First-principles data

We ran r2SCAN+D3(BJ) on the (11-20) surface of SrHOBr (P63mc) (6.2 Å film) and found that its E_vac − E_CBM is 1.39 eV.